Simulation summary

compound & symmetry & case & functional & remark & result \\
\hline
TiNi$_2$Al$_5$(100) & #139 & 7.8 Å film & HSE12s & doubtful: it includes the strain energy of another functional's geometry & surface formation energy 1.9 J m-2 \\
ZnO & #160 & neutral zinc vacancy (site 2 of 3), 24-atom cell & BEEF-vdW & doubtful: the moment doesn't fit the electron count, so bands are partly filled on this k-mesh & cell spin magnetic moment 1.811 Bohr magnetons; largest local magnetic moment (spin contribution) 0.326 Bohr magnetons \\
CoCl$_3$ & - & neutral chlorine vacancy in a sheet, 32-atom cell & DFT-PBEsol & - & cell spin magnetic moment 3 Bohr magnetons; largest local magnetic moment (spin contribution) 1.209 Bohr magnetons \\
Rh$_3$Ni & #47 & - & hybrid DFT (HSE06) & - & theoretical band gap 0.0 eV \\
Ta$_2$NbMo$_5$(100) & #139 & 11.2 Å film & DFT (r2SCAN) & - & surface formation energy 2.9 J m-2 \\
KLiCu2Cl4 & I222 & (001) surface, 8.0 Å film & DFT (r2SCAN) & - & CBM depth below vacuum 2.6 eV \\
TaWCo$_4$(10$\bar{1}$0) & #164 & 4.0 Å film & PBEsol+SOC & - & surface formation energy 3.2 J m-2 \\
RuWO5 & Pmma & (100) surface, 5.8 Å film & DFT (r2SCAN) & - & mean nearest-neighbour (NN) spacing 1.847 Å; slab thickness between the outermost nuclei 4.565 Å; minimum interatomic distance 1.750 Å \\
Ba$_2$Ta$_5$O$_9$ & #123 & neutral tantalum vacancy (6-fold site), 32-atom cell, from the pure elements & DFT-PBEsol & - & E$_f$ 4.8 eV \\
MoP$_2$ & #36 & - & PBEsol+SOC & - & electronic DOS in a window of about ±0.4 eV centered on the Fermi energy 0.189 states/eV per atom \\
InAlAs$_2$(11$\bar{2}$0) & #156 & 12.4 Å film & hybrid DFT (HSE06) & - & ionisation energy 5.5 eV \\
Hf2ZrCN2 & Immm & - & r2SCAN+SOC & - & E$_f$ -1.7 eV per atom \\
Zr3TiAs4 & P3m1 & neutral Zr vacancy (site 3 of 3), 32-atom cell & DFT (r2SCAN) & - & electronic DOS in a window of about ±0.4 eV centered on the Fermi energy 0.428 states/eV per atom \\
WVO$_4$(010) & #60 & 5.5 Å film & hybrid DFT (HSE06) & not the ground state & CBM depth below vacuum 4.2 eV \\
CoAg & #164 & - & DFT-PBEsol & - & lowest optical phonon frequency at Γ (imaginary shown as negative) 55.08 1/cm \\
BaIrP(110) & #64 & 9.1 Å film & PET-OMat-S (machine-learned potential) & - & surface formation energy 0.7 J m-2 \\
CaV$_2$O$_5$ & #59 & - & hybrid DFT (HSE06) & doubtful & theoretical largest gap near E$_F$ 3.241 eV \\
Mg$_2$Rh & #63 & - & DFT (r2SCAN) & - & lattice parameter a 3.206 Å; lattice constant b 13.60 Å; cell parameter along the c axis 4.483 Å; crystal density 5.148 g/cc; mean nearest-neighbour (NN) spacing 2.684 Å; minimum interatomic distance 2.650 Å \\
TiZn$_3$ & - & (0001)-oriented slab, about 8 Å thick, with Pt for the outermost Zn & rev-vdW-DF2 & - & electronic DOS in a window of about ±0.2 eV centered on the Fermi energy 0.654 states/eV per atom \\
Ti$_3$Al$_7$(110) & #12 & 3.7 Å film & DFT (r2SCAN) & - & mean nearest-neighbour (NN) spacing 2.667 Å; slab thickness between the outermost nuclei 2.624 Å; minimum interatomic distance 2.645 Å \\
Nb$_2$WS$_4$Se$_2$ & #8 & isolated sheet, 1 layer & PET-OMAD-S (machine-learned potential) & doubtful: it includes the strain energy of another functional's geometry & E$_f$ -1.0 eV per atom \\
MgZrAg & - & (110)-oriented slab, about 12 Å thick (on the ordered crystal's own axes) & DFT (r2SCAN) & - & work function φ 4.0 eV \\
CaAg2Si2 & Fmmm & - & HISS & - & theoretical band gap 0.0 eV \\
W$_3$Mo$_3$Pt$_2$ & #115 & - & DFT-PBEsol & - & theoretical band gap 0.0 eV \\